r2SCAN meta-GGA run on CuKS (No. 129) finished: formation energy = -0.75 eV/atom
r2SCAN meta-GGA run on Ni2YGe2 (No. 139) finished: width of the hyperbolic range of photon energy = 0.00 eV, chroma C* = 1, lightness L* = 69, redness a* = 0.00, yellowness b* = -1, least plasma energy over polarisations = 4.50 eV